Computed values

With hybrid DFT (HSE06), we obtain for K3TaSe3S in Cm a calculated direct band gap of 3.624 eV.
With GW (G0W0 from r²SCAN), we obtain for LiN3 in C2/m a calculated direct band gap of 7.703 eV.
When unstrained MgSe (zinc blende, F-43m) is measured, the band gap is 4.05 eV (300 K). Calculations on zinc-blende MgSe (+0.75% (111) biaxial strain) with DFT (r2SCAN) yield a calculated direct band gap of 3.239 eV.
Calculations on MgHgSeTe in P3m1 with hybrid DFT (HSE06) yield a calculated direct band gap of 0.530 eV and a directionally averaged hole effective mass (harmonic mean) of 0.222 m_e.
Calculations on InGa3P3As in R3m (-1.5% (0001) biaxial strain) with hybrid DFT (HSE06) yield a calculated direct band gap of 1.191 eV, a strain energy per atom of 5.553 meV per atom and a mean in-plane stress σ∥ (positive = tensile) of -2.723 GPa.
Calculations on In3Al2P3As2 in Imm2 (on the lattice of In3Ga2P3As2) with DFT (r2SCAN) yield a calculated direct band gap of 1.474 eV.
With DFT (LDA), we obtain for Pb3CdS2Se2 in R3m a calculated direct band gap of 0.370 eV.
Calculations on Rb2HfClBr5 in I4mm with MS1 yield a calculated direct band gap of 3.651 eV.
Calculations on CsK3S2 in P-4m2 with hybrid DFT (HSE06) yield a calculated direct band gap of 3.099 eV.
Calculations on POFCl2 in P2_1/c (at 4 gigapascals) with HSE06+D3(BJ) yield a calculated direct band gap of 7.322 eV.
Calculations on MgScAlO4 in R3m with TASK yield a calculated direct band gap of 6.050 eV.
Calculations on GaAlN2 in R3m (+1% uniaxial strain along [11-20], other dimensions held) with DFT-PBEsol yield a calculated direct band gap of 2.581 eV.